(100)-oriented Ga2Sr5 surface in C2/c, No. 15, 9.0 Å film; DFT-HSE06; density of states within about 0.2 eV of the Fermi level: 0.850 states/eV per atom
ZrAuAl2, (001) film, about 13 Å thick (on the ordered crystal's own axes), with Sn for the outermost Al; DFT-PBEsol; density of states within about 0.2 eV of the Fermi level: 0.580 states/eV per atom
(11-20)-oriented CoNi2Pt2 surface in R3m, No. 160, 6.6 Å film; DFT-r2SCAN; density of states within about 0.2 eV of the Fermi level: 0.718 states/eV per atom; spin polarisation near the Fermi level: -53.97 %; largest spin moment on one atom: 2.202 μB
(110)-oriented RhTi2W surface in P4/mmm, No. 123, 8.7 Å film; DFT-HSE06; density of states within about 0.2 eV of the Fermi level: 0.706 states/eV per atom